[r²SCAN] CsCuHfS3(011) (Cmcm, orthorhombic): specific surface energy = 0.45 J m-2
[r²SCAN] MoB2O6 (P1), (101) surface (remark: perhaps lowered by a distortion): specific surface energy = 0.94 J m-2
[r²SCAN] Ni12Be5AlSi6(10-12) (P3, trigonal), spin-paired calculation: specific surface energy = 2.17 J m-2
[r²SCAN] Mn3B4(141) (Immm, orthorhombic): specific surface energy = 2.42 J m-2